formula; symmetry; method; result
AlAg3La2; Cm, #8; r²SCAN; "mean Bader charge (La) 1.41 e; mean Bader charge (Ag) -1.00 e; mean Bader charge (Al) 0.19 e"
NpScCa2N4; P2/m, #10; r²SCAN; "mean Bader charge (Ca) 1.45 e; mean Bader charge (Sc) 1.91 e; mean Bader charge (Np) 2.16 e; mean Bader charge (N) -1.74 e"
Cu4MgSc2La; R-3m, #166; r²SCAN; "mean Bader charge (La) 1.33 e; mean Bader charge (Sc) 1.44 e; mean Bader charge (Mg) 1.51 e; mean Bader charge (Cu) -1.43 e"
hexagonal ScFeO3; -; r2SCAN+U; "mean Bader charge (Fe) 1.88 e; mean Bader charge (Sc) 2.12 e; mean Bader charge (O) -1.33 e"
PdLa6Se5; C2/m, #12; r2SCAN+rVV10; "mean Bader charge (La) 1.55 e; mean Bader charge (Pd) -1.82 e; mean Bader charge (Se) -1.49 e"
Au2Sc; I4/mmm, #139; r²SCAN; "mean Bader charge (Sc) 1.70 e; mean Bader charge (Au) -0.85 e"
UMg2Li2S6; C2/m, #12; r²SCAN; "mean Bader charge (Li) 0.91 e; mean Bader charge (Mg) 1.71 e; mean Bader charge (U) 2.20 e; mean Bader charge (S) -1.24 e"
RbIrF6; R-3m; r²SCAN; "mean Bader charge (Rb) 0.95 e; mean Bader charge (Ir) 2.51 e; mean Bader charge (F) -0.58 e"
ordered Ni3Ga0.5Al0.5; P4/mmm, #123; r²SCAN; "mean Bader charge (Ni) -0.42 e; mean Bader charge (Ga) 0.46 e; mean Bader charge (Al) 2.06 e"
GaBO3; Pnma, #62; r²SCAN; "mean Bader charge (Ga) 2.08 e; mean Bader charge (B) 2.43 e; mean Bader charge (O) -1.50 e"
KAgCd2Cl6; C2/c; r2SCAN+rVV10; "mean Bader charge (K) 0.86 e; mean Bader charge (Ag) 0.59 e; mean Bader charge (Cd) 1.18 e; mean Bader charge (Cl) -0.64 e"
CaSiSe3; P21/c, #14; r2SCAN+rVV10; "mean Bader charge (Ca) 1.53 e; mean Bader charge (Si) 2.19 e; mean Bader charge (Se) -1.24 e"
MgPrSi2; I41/amd, #141; r²SCAN; "mean Bader charge (Pr) 1.42 e; mean Bader charge (Mg) 1.38 e; mean Bader charge (Si) -1.40 e"
Ga7Ag2Pd2; C2/m, #12; r²SCAN; "mean Bader charge (Pd) -0.66 e; mean Bader charge (Ag) -0.17 e; mean Bader charge (Ga) 0.24 e"
ordered MgTa0.5Nb0.5N2; P2/m, #10; r²SCAN; "mean Bader charge (Mg) 1.73 e; mean Bader charge (Ta) 2.31 e; mean Bader charge (Nb) 2.06 e; mean Bader charge (N) -1.96 e"
Mg2Pd3In5; Cmc21; r²SCAN; "mean Bader charge (Mg) 1.55 e; mean Bader charge (Pd) -1.26 e; mean Bader charge (In) 0.14 e"
SnNa2Cs3P3; Cmce, #64; r2SCAN+rVV10; "mean Bader charge (Cs) 0.70 e; mean Bader charge (Na) 0.80 e; mean Bader charge (Sn) 0.83 e; mean Bader charge (P) -1.50 e"
Cs2SrV4O12; P4/mmm; r²SCAN; "mean Bader charge (Cs) 0.90 e; mean Bader charge (Sr) 1.72 e; mean Bader charge (V) 2.26 e; mean Bader charge (O) -1.05 e"
Bi4Zn2Sr3; C2/m, #12; r2SCAN+rVV10; "mean Bader charge (Sr) 1.38 e; mean Bader charge (Zn) 0.09 e; mean Bader charge (Bi) -1.08 e"
CuRh2Ba2; Immm, #71; r²SCAN; "mean Bader charge (Ba) 1.08 e; mean Bader charge (Rh) -0.96 e; mean Bader charge (Cu) -0.23 e"
Sr(SH)2·2H2O; C2/m; r2SCAN+rVV10; "mean Bader charge (Sr) 1.63 e; mean Bader charge (O) -1.26 e; mean Bader charge (H) 0.37 e; mean Bader charge (S) -0.66 e"
Zn2Zr3; P4/mmm, #123; r²SCAN; "mean Bader charge (Zr) 0.75 e; mean Bader charge (Zn) -1.12 e"
Ca2NAt; R-3m, #166; r²SCAN; "mean Bader charge (Ca) 1.43 e; mean Bader charge (N) -2.06 e; mean Bader charge (At) -0.81 e"
Pd14RhMn; Amm2, #38; r²SCAN; "mean Bader charge (Mn) 0.97 e; mean Bader charge (Rh) -0.03 e; mean Bader charge (Pd) -0.07 e"
NpAg2Rb2Se4; C2/m, #12; r2SCAN+rVV10; "mean Bader charge (Rb) 0.80 e; mean Bader charge (Ag) 0.22 e; mean Bader charge (Np) 1.89 e; mean Bader charge (Se) -0.98 e"
Al3CoLa3Ge2; P-62m, #189; r²SCAN; "mean Bader charge (La) 1.33 e; mean Bader charge (Co) -1.48 e; mean Bader charge (Al) 0.30 e; mean Bader charge (Ge) -1.70 e"
NpAg2LiS4; P2/m, #10; r²SCAN; "mean Bader charge (Li) 0.90 e; mean Bader charge (Ag) 0.53 e; mean Bader charge (Np) 2.00 e; mean Bader charge (S) -0.99 e"
SrLa2O4; Fd-3m; r²SCAN; "mean Bader charge (Sr) 1.61 e; mean Bader charge (La) 2.07 e; mean Bader charge (O) -1.44 e"
SnIrMgSc; F-43m, #216; r²SCAN; "mean Bader charge (Sc) 1.41 e; mean Bader charge (Mg) 1.56 e; mean Bader charge (Ir) -2.43 e; mean Bader charge (Sn) -0.55 e"
Hg3Cs4Br10; I4/mmm, #139; r2SCAN+rVV10; "mean Bader charge (Cs) 0.86 e; mean Bader charge (Hg) 0.75 e; mean Bader charge (Br) -0.57 e"
Ni2PdTiO6; R3; r2SCAN+U; "mean Bader charge (Ni) 1.34 e; mean Bader charge (Pd) 1.52 e; mean Bader charge (Ti) 2.37 e; mean Bader charge (O) -1.10 e"
AlLuBa2Se5; P-1, #2; r2SCAN+rVV10; "mean Bader charge (Ba) 1.47 e; mean Bader charge (Lu) 1.92 e; mean Bader charge (Al) 2.23 e; mean Bader charge (Se) -1.42 e"